DFT results

1. triclinic barium bismuth selenide BaBiSe3 [P-1, triclinic], neutral antisite Se on the Bi sublattice (Se_{Bi}), 30-atom cell, from the pure elements: HSE06 (remark: doubtful: it includes the strain energy of another functional's geometry) defect formation enthalpy ΔHf 2.06 eV